Within r2SCAN, Hg2SnF8 [No. 12] is found to have a calculated band gap of 2.1 eV.
Sr2Cu3Zn [No. 69] was studied in r2SCAN (remark: metallic, and in good metals electrons carry most of the heat), where its bulk over shear modulus equals 2.38, its longitudinal sound speed equals 3.77 km/s, its transverse sound speed equals 1.96 km/s, its mean sound speed equals 2.19 km/s, its Debye temperature equals 230 K and its minimum lattice thermal conductivity equals 0.53 W/(m K).
Within r2SCAN+rVV10, TiNbS4 [C2/m] is found to have a formation energy of -1.3 eV per atom.
Within r2SCAN, Ag3Rh2NpS6 [No. 12] is found to have a sizes of spin moments (with spin-orbit coupling, Np) of 3.21 μB.
Within r2SCAN+U, Ca2Fe2O5 [No. 46] is found to have a distance to the next valence band of its spin of 0.00 eV.
Within r2SCAN, SrIrPdGaSn [P4/nmm] is found to have a plasma frequency of 4.28 eV, a rms Fermi velocity of 5.40 ×10⁵ m/s, a resistivity times mean free path of 15.7 ×10⁻¹⁶ Ω m², a lowest plasma frequency of 3.57 eV, a highest plasma frequency of 4.60 eV and a resistivity times mean free path along best axis of 13.3 ×10⁻¹⁶ Ω m².
Within HSE06, CsNaThO3 [P21/m] is found to have a calculated band gap of 4.3 eV.
Within HSE06, AgSb3S6 [No. 11] is found to have a calculated band gap of 0.0 eV.